{"formula": "tetragonal Pb2WTeO8", "sg": "I-4", "case": "using the Ba2WTeO8 cell parameters", "xc": "DFT-PBE", "electron effective mass m* [mₑ]": 1.35}